DFT (PBEsol) run on Ta2CN (P3m1), (11-20) face, 9.7 Å thin film finished: γ_surf = 1.8 J m⁻²
TM run on vanadium (Fd-3m), (001) face, 4.6 Å thin film (remark: doubtful: it includes the strain energy of another functional's geometry) finished: γ_surf = 3.4 J m⁻²; vs lab value: V (bcc, Im-3m): mean surface energy 2.5 J/m²
HISS+SOC run on TaW2Mo (F-43m), (110) surface, 11.2 Å film (remark: doubtful: it includes the strain energy of another functional's geometry) finished: γ_surf = 3.7 J m⁻²
r2SCAN+D3(BJ) run on NaC (Immm), (010) surface, 8.1 Å film finished: γ_surf = 0.7 J m⁻²
HISS run on PdZrSc2 (P4/mmm), (110) face, 7.0 Å thin film (remark: doubtful: it includes the strain energy of another functional's geometry) finished: γ_surf = 1.4 J m⁻²
MACE-MPA-0+D3(BJ) (machine-learned potential) run on InNa5O4 (Pmmn), (010) face, 7.6 Å thin film finished: γ_surf = 0.9 J m⁻²
PET-OMat-S (machine-learned potential) run on ZnHg3CdTe5 (R3m), (11-20) face, 9.1 Å thin film finished: γ_surf = 0.1 J m⁻²
DFT (PBEsol) run on Al5Co4Ir (P4/mmm), (110) face, 4.1 Å thin film finished: γ_surf = 2.5 J m⁻²
DFT (r2SCAN) run on HfTa2Al2 (P4/mbm), (101) surface, 10.8 Å film finished: γ_surf = 2.5 J m⁻²
GAM run on AlPtCoMn (F-43m), (110) face, 8.4 Å thin film (remark: doubtful: it includes the strain energy of another functional's geometry) finished: γ_surf = 2.0 J m⁻²
DFT (r2SCAN) run on ScPt3Al2 (P63/mmc), (10-10) surface, 11.1 Å film finished: γ_surf = 2.0 J m⁻²
DFT (r2SCAN) run on RhIrBaSi2 (I-4m2), (100) face, 8.2 Å thin film finished: γ_surf = 1.4 J m⁻²
HISS run on Bi2AsSe (R-3m), (11-20) surface, 10.2 Å film (remark: doubtful: it includes the strain energy of another functional's geometry) finished: γ_surf = 0.2 J m⁻²
MACE-MPA-0 (machine-learned potential) run on Co6NbTa6 (R-3m), (10-11) face, 8.4 Å thin film finished: γ_surf = 2.7 J m⁻²
PET-OMAD-S (machine-learned potential) run on Rh4Cu (R-3m), (10-11) surface, 4.6 Å film finished: γ_surf = 2.4 J m⁻²
hybrid DFT (HSE06) run on InAuPdLa (R3m), (11-20) face, 7.1 Å thin film (remark: doubtful: it includes the strain energy of another functional's geometry) finished: γ_surf = 0.9 J m⁻²
SevenNet-l3i5 (machine-learned potential) run on AuYbSb (P63mc), (10-10) face, 8.1 Å thin film finished: γ_surf = 0.7 J m⁻²
DFT (PBEsol) run on Pb2STe (R3m), (11-20) face, 10.6 Å thin film finished: γ_surf = 0.3 J m⁻²
DFT (PBEsol) run on CuRu4Nb3 (I4/mmm), (100) face, 4.4 Å thin film finished: γ_surf = 2.4 J m⁻²
DFT (r2SCAN) run on ZnRh5Mo4 (P4/mmm), (110) face, 7.7 Å thin film finished: γ_surf = 2.8 J m⁻²
DFT (r2SCAN) run on SnO (P212121), (010) surface, 8.2 Å film finished: γ_surf = 0.5 J m⁻²
DFT (r2SCAN) run on Pd3Zr (I4/mmm), (100) face, 5.9 Å thin film finished: γ_surf = 2.0 J m⁻²
hybrid DFT (HSE06) run on RhNbO4 (P2/c), (001) surface, 10.2 Å film finished: γ_surf = 1.5 J m⁻²
DFT (r2SCAN) run on NbCuAl (I4mm), (110) surface, 8.1 Å film finished: γ_surf = 2.0 J m⁻²